Calculated properties

Calculations on an As dangling bond backed by one each of As, Ga and In, with an OH group added, near the interface of Al$_{2}$O$_{3}$ on As-terminated In$_{0.5}$Ga$_{0.5}$As(001) (depth 1.3 Å in In$_{0.5}$Ga$_{0.5}$As from interface 2, between its lower As-terminated (001) face and Al$_{2}$O$_{3}$) with TASK (remark: one site in one model; one charge is only metastable; a lower structure may be missing; the passivant doesn't stay bonded at the defect; the defect moves or rebonds away from this site; its depth differs with its charge; the same calculation in HSE06 missed its lab check) yield a transition level above valence band of In0.5Ga0.5As (-1/-2) of -0.44 eV.